Calculated properties

When zinc blende Ga0.75Sc0.25N with Al on 25% of the cation sites (stress-free, one quasi-random Ga24Sc12Al12N48 cell) is calculated with r2SCAN+rVV10, the lattice constant a is 4.552 Å. We ran r²SCAN on the polar Pca2₁ phase of Hf0.5Zr0.5O2 with 12.5 cat.% In and 12.5 cat.% Ta (stress-free, one quasi-random Hf12Zr12In4Ta4O64 cell) (remark: not checked against measurements) and found that its lattice constant a is 5.272 Å, its lattice constant b is 5.036 Å and its lattice constant c is 5.078 Å. When polar Pca2₁ ZrO2 containing Er on 6.25% of cation sites together with compensating O-site vacancies on 1.56% of O sites ((111) film at -2% biaxial strain, one quasi-random Zr30Er2O63 cell) is calculated with r2SCAN+rVV10 (remark: not checked against measurements), the lattice constant a is 5.229 Å, the lattice constant b is 5.042 Å and the lattice constant c is 5.088 Å. When La-doped layered hexagonal Al0.75Sc0.25N (12.5% of cation sites, layers held flat) (stress-free, one quasi-random Al30Sc12La6N48 cell) is calculated with LDA (remark: not checked against measurements), the lattice constant a is 3.530 Å and the lattice constant c is 4.302 Å. We ran LDA on anatase-type TiO2 containing 2 interstitial Li and 2 Ti-site Ga for every 8 formula units (lowest arrangement found, stress-free, space group P-1, the ideal anatase cell's axes a ≤ b) (remark: not checked against measurements) and found that its lattice constant a is 3.760 Å, its lattice constant b is 3.837 Å, its lattice constant c is 9.343 Å, its volume per formula unit is 33.70 Å³ and its largest deviation of a cell angle from 90° is 0.2 degrees. When zinc and niobium co-doped GaN, hexagonal BN-like polymorph with planarity enforced, 25% and 12.5% of cation sites respectively (stress-free, one quasi-random Ga30Zn12Nb6N48 cell) is calculated with r²SCAN (remark: not checked against measurements), the lattice constant a is 3.357 Å and the lattice constant c is 4.740 Å. When wz-AlN:Sr,Ge with 8.33% Sr and 8.33% Ge as percentages of all cation sites (stress-free, one quasi-random Al40Sr4Ge4N48 cell) is calculated with LDA (remark: not checked against measurements), the lattice constant a is 3.153 Å and the lattice constant c is 5.065 Å. When BaTiO3 perovskite (2 Ta_Ti + 1 Ba vacancy per 8 f.u.) (lowest arrangement found, stress-free, space group Cm, pseudocubic axes a ≤ b ≤ c) is calculated with GGA-PBEsol (remark: not checked against measurements), the lattice constant a is 3.985 Å, the lattice constant b is 3.985 Å, the lattice constant c is 4.011 Å, the volume per formula unit is 63.69 Å³, the mean bond angle at the anions that join octahedra is 173.5 degrees and the largest deviation of a cell angle from 90° is 0.2 degrees.